DFT results

HSE12s run on rock-salt NbN finished: near-Fermi-level density of states (DOS, window half-width ≈ 0.4 eV) = 0.353 states/eV per atom, maximum phonon frequency at Γ (simulation cell) = 508.3 1/cm